When AlCuOSe (space group P2<sub>1</sub>/c, monoclinic) is calculated with r²SCAN, the bulk modulus is 55 GPa.
When the (001) surface of Ti2WGa (space group P4/mmm) is calculated with r²SCAN, the adsorption energy of whole H2O in r2SCAN is -0.80 eV.
We ran HSE06 with spin-orbit coupling where it matters, averaged at 300 K, over all directions on ordered Mg<sub>0.5</sub>Zn<sub>0.5</sub>S (space group Pna2<sub>1</sub>, orthorhombic) (carriers: holes) and found that its mean hole mass in HSE06 is 1.59 mₑ.
We ran r²SCAN on the (100) TaZr<sub>3</sub>N<sub>4</sub> surface (space group Pm-3m, cubic) and found that its surface energy is 1.56 J/m2.
When nitrogen incorporated on the oxygen sublattice (N<sub>O</sub>) in NbSnO<sub>4</sub> (space group Cm, monoclinic) is calculated with the study of a defect (r2SCAN, against HSE06's band edges), the defect's formation energy in mid-gap, under the growth that favours it is 1.42 eV.
When SnGa<sub>4</sub>Sb<sub>2</sub>Te (space group I-42m, tetragonal) is calculated with HSE, the volume is 29.5 Å³/atom.
When VZr<sub>4</sub>O<sub>8</sub> (space group C2, monoclinic) is calculated with r2SCAN+U+rVV10, the formation energy is -3.13 eV/atom.
We ran the study of doping limits (r2SCAN+rVV10, against HSE06's band edges) on AlBa<sub>3</sub>As<sub>3</sub> (space group Cmce, orthorhombic) and found that its n-type doping limit below the conduction-band bottom is -0.235 eV and its p-type doping limit above the valence-band top is -0.14 eV.